Simulation summary

When ordered Si₀.₃₇₅Ge₀.₆₂₅ (Amm2) is calculated with DFT (r2SCAN) (remark: without LO-TO splitting), the highest zone-center phonon frequency is 466 cm-1. We ran DFT (r2SCAN) on Pb2SSe (C2/m) (-3% biaxial strain in the (001) plane) (remark: without LO-TO splitting) and found that its highest zone-center phonon frequency is 220 cm-1. When SrZnInGe₂ (Imm2) is calculated with PET-OMAD-S (machine-learned potential) (remark: without LO-TO splitting), the highest zone-center phonon frequency is 215 cm-1. We ran SevenNet-0 (machine-learned potential) on AlAsO4 (I41/amd) (remark: without LO-TO splitting) and found that its highest zone-center phonon frequency is 919 cm-1. We ran DFT (PBEsol) on La₂PdZnAs₂O₂ (P-4m2) (uniaxial strain ε = +1.6% along [100]) (remark: without LO-TO splitting) and found that its highest zone-center phonon frequency is 410 cm-1. We ran PET-MAD-S 1.6 (machine-learned potential) on CsLiSnBr4Cl2 (C2) (remark: without LO-TO splitting) and found that its highest zone-center phonon frequency is 289 cm-1. When BaAuSn (P-6m2) is calculated with DFT (PBEsol) (remark: without LO-TO splitting), the highest zone-center phonon frequency is 136 cm-1. When hexagonal WC (under uniaxial strain of +2.4% in the [0001] direction, other dimensions fixed) is calculated with hybrid DFT (HSE06) (remark: without LO-TO splitting), the highest zone-center phonon frequency is 620 cm-1.